Calculated properties

Compound & Space group & Method & Density of states at the Fermi energy [per eV per atom] \\
\hline
Ti₇TaC₈ & Fm3̄m, No. 225 & DFT-r2SCAN & 0.17 \\
BaPd₂Sb₂ & P4/nmm, No. 129 & DFT-r2SCAN & 0.51 \\